Formula  System  Theory  Remark  Initial-state chemical shift of the O 1s binding energy from its mean in the defect-free film [eV]  Defect-induced initial-state shift in the O 1s binding energy of the same atom [eV]
low-density non-crystalline InGaZnO4 (mass density 4.75 g/cm³)  O atom (bonded to 2 In, 1 Ga and 1 Zn; to 2 In and 1 Ga without the defect; 3.32 Å from the defect) at an O vacancy (charge 0; the missing O was bonded to 2 In and 1 Ga; nearest metals In at 1.5 Å, Ga at 1.9 Å, Zn at 3.0 Å, In at 3.1 Å and Ga at 3.4 Å)  r²SCAN  not checked against measurements; a learned potential made the glass; includes a lasting rearrangement of the glass; with the core hole its sign may differ  -0.05  0.12